Crystal & Space group & Theory & Remark & Total magnetic moment per atom [μB/atom] \\
\hline
Mn₇CaO₁₂ & Im3̄ & r2SCAN & not the ground state & 1.4 \\